DFT results

Sn2Ge2S3Se5 (Pm), sheet, 3 layers | HSE06+D3 | cleavage energy 0.23 J/m2